First-principles data

At the DFT-r2SCAN level, wolframite-type ScTaO₄ shows a shortest distance from Sc to its first shell of neighbours of 2.078 Å and a longest distance from Sc to its first shell of neighbours of 2.177 Å.
At the DFT-r2SCAN level, ScAg₃As₂O₈ (C2/m, monoclinic) shows a shortest distance from Sc to its first shell of neighbours of 2.101 Å and a longest distance from Sc to its first shell of neighbours of 2.112 Å.